DFT results

formula	symmetry	case	functional	remark	result
Pd6Cu2Ge	C2/m	As substituting for Ge, 1 in 4	SG4	doubtful: it includes the strain energy of another functional's geometry	energy of substitution 0.62 eV
hexagonal AgIn	P6/mmm, #191	-	PET-OMat-S (machine-learned potential)	-	formation enthalpy -0.01 eV per atom
SbSeO	-	Pb-on-Sb substitution in a sheet, 1 in 10	mBEEF	doubtful	WF 5.10 eV
Ta3Si5C8	P3m1	-	rMGGAC	-	average DOS within approximately ±0.4 eV of the Fermi level 0.273 states/eV per atom
tetragonal ZrTaRu	I4mm, #107	-	PBEsol	-	elastic Debye temperature θD 358.7 K
tetragonal MgIr₄(110)	I4/m, #87	17.2 Å film	HSEsol	doubtful: it includes the strain energy of another functional's geometry	E_surf 3.62 J m⁻²
tetragonal Rb₂KTcO₄(100)	I-4, #82	6.3 Å film	WC	-	ionization potential (IP) 2.22 eV
monoclinic La₄NiPt₃Sn₂	Cm, #8	-	vdW-DF-cx	-	average DOS within approximately ±0.4 eV of the Fermi level 0.669 states/eV per atom
tetragonal Zr₂TiGe₂	P4/mbm, #127	-	r2SCAN	-	lattice parameter a 6.966 Å; c-axis lattice parameter 3.802 Å
orthorhombic LaPtAl	Pnma, #62	Ir-on-Pt substitution, 1 in 8	PBEsol	-	energy of substitution 0.59 eV
In2GaP2Sb	I-4m2	(100) surface, 6.3 Å film	r²SCAN+rVV10	doubtful	WF 4.70 eV
tetragonal TiRhPtZn(100)	I-4m2, #119	10.0 Å film	PBEsol	-	E_surf 2.46 J m⁻²
cubic TmPd₂Sn	Fm-3m, #225	-	OFR2	-	average DOS within approximately ±0.2 eV of the Fermi level 2.403 states/eV per atom; mean Fermi speed 1.534 10⁵ m/s; spin polarization ratio near the Fermi energy -81.65 %; largest local spin magnetic moment μ_spin 1.499 Bohr magnetons
MgMnHfSe4	Imma	Bi substituting for Mn, 1 in 4	PET-OMat-S (machine-learned potential)	-	energy of substitution 0.62 eV
tetragonal Ti₃IrRh₂	P4/mmm, #123	Hf-on-Ti substitution (next to 4 Ir, 4 Rh and 4 Ti), 1 in 12	MACE-MPA-0 (machine-learned potential)	-	energy of substitution -0.05 eV
trigonal Ba₅Cr₅O₁₄	P-3m1, #164	-	PBEsol	not the ground state	Hill shear modulus 48.49 GPa; VRH Young's modulus 127.0 GPa; stiffness matrix element C11 175.0 GPa; stiffness matrix element C12 77.74 GPa
cubic Sc₃Ga	Pm-3m, #221	-	MS-PBEl	doubtful: it includes the strain energy of another functional's geometry	formation enthalpy -0.29 eV per atom
monoclinic SrZn₃(100)	C2/m, #12	6.1 Å film	HSE06	doubtful: it includes the strain energy of another functional's geometry	E_surf 0.57 J m⁻²
tetragonal MgPt₂In	P4/mmm, #123	Ag-on-Pt substitution, 1 in 16	HSE06	-	average DOS within approximately ±0.4 eV of the Fermi level 0.275 states/eV per atom
tetragonal SrZn₂GeSi(100)	I4mm, #107	4.3 Å film	N12	-	average DOS within approximately ±0.2 eV of the Fermi level 0.332 states/eV per atom
MgZn3Se3Te	P3m1	(11-20) surface, 10.3 Å film	PBEsol	-	E_surf 0.33 J m⁻²
CsNa2H2F	Immm	neutral H vacancy, 30-atom cell	r²SCANh	-	computed width of the largest electronic gap close to EF 2.138 eV; computed HOMO-LUMO energy gap ΔEHL 1.274 eV; total spin moment per cell 1 Bohr magnetons; largest local spin magnetic moment μ_spin 0.018 Bohr magnetons
Zr2PdAl2	P4/mbm	(100) surface, 9.7 Å film	r2SCAN	-	E_surf 1.95 J m⁻²
orthorhombic VSnS₄	Pmn2₁, #31	-	HISS	-	largest local spin magnetic moment μ_spin 1.085 Bohr magnetons
tetragonal IrNiCu₄	P4/mmm, #123	-	SevenNet-l3i5 (machine-learned potential)	-	Hill shear modulus 53.55 GPa; VRH Young's modulus 146.0 GPa; stiffness matrix element C11 296.4 GPa; stiffness matrix element C12 114.9 GPa; stiffness matrix element C13 160.6 GPa; stiffness matrix element C33 179.5 GPa
Pt3Bi4Te2	P31m	(10-10) surface, 6.1 Å film	PBEsol	-	WF 4.62 eV
orthorhombic YRh₂B₂C	Fmmm, #69	-	PBEsol+DMFT	-	long-time d-shell moment in the paramagnet (maximum over sites) 0.007 Bohr magnetons; largest equal-time local magnetic moment of any d shell 1.227 Bohr magnetons; quasiparticle mass renormalisation 1.060
trigonal TiNb₃C₂P₂(11-20)	P3m1, #156	6.5 Å film	HSE06	-	WF 4.13 eV
hexagonal CsZnAs(11-20)	P-6m2, #187	10.6 Å film	r²SCAN+SOC	-	ionization potential (IP) 3.40 eV
orthorhombic ScAsO₄ (scandium orthoarsenate)	Cmcm, #63	-	r2SCAN	doubtful	direction-averaged hole mass mh (harmonic mean) 2.717 m_e
SrCaCu2F8	I-4	-	r²SCAN+D3(BJ)	-	largest local spin magnetic moment μ_spin 0.783 Bohr magnetons
MnPt2Se6	C2/m	sheet, 2 layers	LDA	-	electron affinity 5.14 eV